Simulation summary

Calculations on oxygen vacancy near the a-HfO2/a-InGa3Zn2O8 interface (5.5 Å into the amorphous HfO2 from interface 2, total charge 0, reaction: the O vacancy + H2 → 2 H on its cations) with r2SCAN (remark: one path at one site in one model; the H2 is bound to the site; may include a change elsewhere in the stack; not checked against measurements) yield a FS energy referenced to the separated reactants, neutral site and gas-phase H2 of -1.41 eV.

With HISS, we obtain for an O vacancy near the interface of amorphous Al2O3 on monolayer MoS2 (1.5 Å into the amorphous Al2O3 from interface 1, total charge 0, reaction: the O vacancy + H2 → 2 H on its cations) (remark: one path at one site in one model; an end point may not be fully relaxed; may include a change elsewhere in the stack; not checked against measurements) a FS energy referenced to the separated reactants, neutral site and gas-phase H2 of -0.76 eV.

Calculations on oxygen vacancy near the a-Al2O3/a-In3GaZn2O8 interface (6.7 Å into the amorphous In3GaZn2O8 from interface 2, total charge 0, reaction: the O vacancy + H2 → 2 H on its cations) with HISS (remark: one path at one site in one model; an end point may not be fully relaxed; may include a change elsewhere in the stack; the path dips below its end; not checked against measurements) yield a FS energy referenced to the separated reactants, neutral site and gas-phase H2 of 1.64 eV.

Calculations on oxygen vacancy near the a-HfO2/a-InGaZnO4 interface (1.1 Å into the amorphous HfO2 from interface 1, total charge 0, reaction: the O vacancy + H2 → 2 H on its cations) with HISS (remark: one path at one site in one model; may include a change elsewhere in the stack; not checked against measurements) yield a FS energy referenced to the separated reactants, neutral site and gas-phase H2 of -2.08 eV.

Calculations on oxygen vacancy near the a-Al2O3/a-InGaZn4O7 interface (2.2 Å into the amorphous InGaZn4O7 from interface 1, total charge 0, reaction: the O vacancy + H2 → 2 H on its cations) with HISS (remark: one path at one site in one model; not checked against measurements) yield a FS energy referenced to the separated reactants, neutral site and gas-phase H2 of -0.75 eV.

Calculations on oxygen vacancy near the a-HfO2/a-InGaZn4O7 interface (2.7 Å into the amorphous InGaZn4O7 from interface 1, total charge 0, reaction: the O vacancy + H2 → 2 H on its cations) with r²SCAN+rVV10 (remark: one path at one site in one model; may include a change elsewhere in the stack; not checked against measurements) yield a FS energy referenced to the separated reactants, neutral site and gas-phase H2 of 0.57 eV.

With HISS, we obtain for an O vacancy near the interface of amorphous Al2O3 on amorphous InGa3Zn2O8 (1.9 Å into the amorphous Al2O3 from interface 2, total charge 0, reaction: the O vacancy + H2 → 2 H on its cations) (remark: one path at one site in one model; not checked against measurements) a FS energy referenced to the separated reactants, neutral site and gas-phase H2 of -0.24 eV.